DFT results

LC-ωPBE gives Ga6As3P2Sb (space group Cm) a theoretical band gap of 5.1 eV.